Simulation summary

Within r²SCAN, RbCuS2 (Cmcm) is found to have a magnetization M of 0.00 Bohr magnetons per atom.

a (0001)-oriented Sc3Ta2InB8Sb surface (P3m1) was studied in r²SCAN, where its surface energy per unit area equals 0.26 J/m2.

Within r²SCAN+rVV10, Rb4Sc3Sb3Se8 (P-3m1) is found to have a mass density of 4.81 g/cc, an energy above the lowest-energy combination of other phases of 54 meV per atom and a cohesive energy per atom of 3.91 eV/atom.

The (001) surface of TiTe3 (P21/m) was studied in r²SCAN+D4, where its surface energy per unit area equals 0.17 J/m2.

Sr4AgO6 (C2/c) was studied in r²SCAN, where its V/N equals 15.2 Å³ per atom.

Within r²SCAN, CaNb3C3 (I4132) is found to have an E_f of -0.28 eV/atom.

Co2Zn11 (I-43m) was studied in r²SCAN, where its shear modulus equals 56 GPa and its E equals 145 GPa.

Within r²SCAN, Zr8Co7Bi8 (Pm) is found to have a shear modulus of 63 GPa and an E of 161 GPa.

HoCo2P2 (I4/mmm) was studied in r²SCAN, where its bulk elastic modulus equals 164 GPa.

As measured, CuBr (A) has a formation enthalpy of -25 kcal/mol (298 K). Within HSE06+D3, CuBr (P6222) is found to have an E_f of -0.34 eV/atom.

a (0 0 1)-oriented BaSb2Te4 surface (Cmcm) was studied in r²SCAN+rVV10, where its surface energy per unit area equals 0.32 J/m2.

a (1 0 0)-oriented Ca5Au2Pb4 surface (Pbam) was studied in r²SCAN, where its surface energy per unit area equals 0.69 J/m2.